Simulation summary

We ran DFT (r2SCAN) on the (001) facet of monoclinic Y3C2 (yttrium carbide) in C2/m and found that its work function Φ is 3.80 eV.